At the SevenNet-0 (machine-learned potential) level, a neutral Fe vacancy (site 2 of 2) in Fe6AlGe in P-6m2 (24-atom cell, from the pure elements) shows a formation enthalpy of 1.09 eV. At the LDA level, a neutral phosphorus vacancy defect (site 2 of 3) in orthorhombic Ga3P2As in C222, orthorhombic (24-atom cell, chemical potentials of the pure elements) (remark: doubtful: it includes the strain energy of another functional's geometry) shows a formation enthalpy of 3.37 eV. At the SG4 level, a neutral Sc-on-Zn antisite in ScPdZn4 in F-43m (24-atom cell, from the pure elements) (remark: doubtful: it includes the strain energy of another functional's geometry) shows a formation enthalpy of 1.06 eV. According to PBEsol, a neutral potassium vacancy defect in monoclinic KHfO3 in C2/m, monoclinic (40-atom cell, chemical potentials of the pure elements) has a formation enthalpy of 3.09 eV.